First-principles data

optB86b-vdW run on W3Cr2MoN6 (R3) (remark: doubtful: it includes the strain energy of another functional's geometry) finished: energy of mixing from WMoN2 and WCrN2 in the R3 structure = 12.05 meV/atom